DFT results

Q: What does LDA give for KLiNb2S6 (R3)?
A: The reciprocal of the direction-averaged inverse hole effective mass is 0.607 m_e.

Task: estimate the HSE06 result for Pb2ScBiO6 (R-3) (uniaxial strain ε = -0.75% along [0001]) (remark: doubtful).
Answer: reciprocal of the direction-averaged inverse hole effective mass 1.138 m_e